First-principles data

DFT (r2SCAN) predicts that Sr on Zr's site in PbZrO3 (Pbam) has a Bader charge on Sr for defect charge state q = 0 of 1.59 e and a Bader charge on Sr for defect charge state q = -2 of 1.57 e.
r2SCAN+rVV10 gives a Sr_{Al} center in AlSb a Bader charge on Sr for defect charge state q = +1 of 1.38 e and a Bader charge on Sr for defect charge state q = -1 of 1.37 e.